First-principles data

Task: estimate the SevenNet-l3i5+D3(BJ) (machine-learned potential) result for MgSn3O4 (Pmm2).
Answer: Hill shear modulus 20.41 GPa, E_VRH 51.26 GPa and ν_VRH 0.256

Task: estimate the PBEsol result for Ge2N2O (Cmc2_1).
Answer: Hill shear modulus 59.88 GPa and E_VRH 143.1 GPa

Task: estimate the Stillinger-Weber (force field) result for Zn3SSeTe (P3m1).
Answer: Hill shear modulus 36.49 GPa, E_VRH 96.60 GPa, C11 163.2 GPa, C12 77.50 GPa, C13 56.72 GPa and C33 126.1 GPa

Task: estimate the SevenNet-l3i5 (machine-learned potential) result for Na3Ta2SbO9 (P-3m1).
Answer: Hill shear modulus 103.2 GPa, E_VRH 261.3 GPa, maximum phonon frequency at Γ (simulation cell) 910.3 1/cm, ν_VRH 0.266, isotropic aggregate VP 7.253 km s⁻¹ and transverse wave speed cT in a polycrystalline solid 4.093 km s⁻¹